DFT results

Ga-doped Ge with a doping level of 10^20.45 cm⁻³ and a growth temperature of 600 °C by HSE (25% exact exchange in Si, 33% in Ge) defect energies in mass action -> log10 p (cm^-3) 20.45
(001)-oriented Cu2GeI4 surface [C2/m, monoclinic] by optB86b-vdW -> γ_surf 0.14 J m⁻²